Calculated properties

compound	space group	system	method	remark	result
a-In–Ga–Zn–O with cation ratio In:Ga:Zn = 1:3:6	-	O atom (bonded to 3 Zn; 3.63 Å from the defect) at an O vacancy (charge 0; the missing O was bonded to 1 Ga and 3 Zn; nearest metals Zn at 1.4 Å, Zn at 1.6 Å, Zn at 2.0 Å, Ga at 2.5 Å and Zn at 2.9 Å)	r2SCAN meta-GGA	not checked against measurements; a learned potential made the glass; with the core hole its sign may differ	initial-state O 1s binding-energy shift (relative to its element's mean in the defect-free film) -0.61 eV; initial-state O 1s binding-energy shift (relative to the same atom without the defect) -0.12 eV
freestanding (010) film of orthorhombic TiO₂ (brookite, space group Pbca) with a thickness of 3 cation layers	-	pristine surface, indexed using lattice parameters 9.2, 5.4 and 5.1 Å	LDA on r2SCAN+rVV10 geometries	not checked against measurements	surface energy (mean of both faces) 1.2 J/m²; magnitude of the difference between its faces' vacuum levels 0.00 eV
dissociation of MoF(NH₂) into Mo(NH₂) and F in the gas phase	-	-	CCSD(T)//ωB97X-D3(BJ)	not checked against measurements; a structure keeps a stray imaginary mode	bond dissociation energy at 0 K 5.63 eV
Si dangling bond backed by two Si and one Ge near the interface of the HfO₂/SiO₂ stack on Si₀.₅Ge₀.₅(001) strained to Si	-	0.6 Å into the Si0.5Ge0.5 from interface 1, the upper (001) face of Si0.5Ge0.5 against SiO2, Fermi level at the VBM of Si0.5Ge0.5, against H2 molecules	HSE06 hybrid DFT	one site in one model; not checked against measurements	formation energy from the H-passivated site (charge +1) 1.40 eV; formation energy from the H-passivated site (charge 0) 1.19 eV; formation energy from the H-passivated site (charge -1) 1.49 eV
titanium solute at the Σ3[11̄0](111) symmetrical tilt grain boundary in body-centered cubic molybdenum	-	on the Mo site under the strongest compression, 1 solute/0.69 nm²	r2SCAN meta-GGA	this method missed its lab check	segregation energy from a substitutional site in bulk Mo (negative if bound) 0.57 eV
4H-silicon carbide	-	pair made of a Si vacancy and substitutional P on the Si site, 4H polytype, charge 0, spin 3/2, on the hexagonal site of Si and the quasi-cubic site of Si, about Cs symmetry, nucleus: P with 4 C at 1.75 to 1.84 Å, part of the defect, 4.91 Å from the atom with the most spin	DD-PBE0 on HSE06 geometries	the isotropic part lacks core polarization	isotropic ³¹P hyperfine coupling a -13.1 MHz; axial ³¹P hyperfine coupling b (A∥ = a + 2b) -0.33 MHz
a-InGaZnO₄ (cooling rate 3 K/ps)	-	metal with a share of the trapped electrons at interstitial H (charge -1; with two electrons trapped on metals)	LAK on r2SCAN geometries	such values missed their lab check, which had only other elements; a learned potential made the glass; some sites may ionize in a larger cell; some sites aren't minima in HSE06; most sites include a lasting rearrangement of the glass; most sites are probably less stable than at charge +1	size of the quadrupole coupling C_Q of ¹¹⁵In (mean over the 6 sites where it's bonded to 5 O) 234 MHz
adsorbate-free Ru(0001)	-	C atom (in C2H6N; bonded to 3 H and N; one of 2 alike) of reacted W(NtBu)2(NMe2)2 (split into C10H24N3W (on Ru) and C2H6N (on Ru)), adsorbed at an areal density of 0.63/nm²	PBEsol ΔSCF on r2SCAN+rVV10 geometries	not checked against measurements; other products may be lower	core-level C 1s binding-energy shift (relative to C bonded to 3 H and N in gaseous W(NtBu)2(NMe2)2, after adding the adsorbate-free surface's work function) -0.69 eV
product complex of the gas-phase silylation MoO2(acac)2 + Si2H6 → MoO2(SiH3)(acac) + SiH3OC(CH3)(CHC(CH3)(O))	-	singlet; acac: acetylacetonate	ωB97X-D3(BJ)	-	Si-O distance (bond that the reaction forms) 1.69 Å; Si-O Mayer bond order (bond that the reaction forms) 1.13
second transition state in the aqueous cleavage of the Si-Si bond of Si(OH)-Si across the dimer of a nine-atom cage cut from Si(100) and capped with H (a cluster model of silicon) by water	-	3 further explicit waters, in pure water, direct path with no adduct; at this point: 2 H transfers	B3LYP-D4/C-PCM	-	Si-Si distance (bond to the leaving group) 3.983 Å; magnitude of the imaginary frequency 1078 cm-1
dissociative electron attachment to gas-phase GeH₃I yielding GeH₂I⁻ + H	-	-	B2GP-PLYP-D3(BJ)//ωB97X-D3(BJ)	not checked against measurements	thermochemical threshold energy at 0 K 0.92 eV
cubic copper	Fm3̄m, No. 225	Ti_Cu + C_i defect complex, cell with 108 lattice sites, defect–defect distance 1.93 Å, 4 bridging host atoms, C 5-fold coordinated to Cu	r2SCAN meta-GGA	-	shortest C-Cu distance 1.91 Å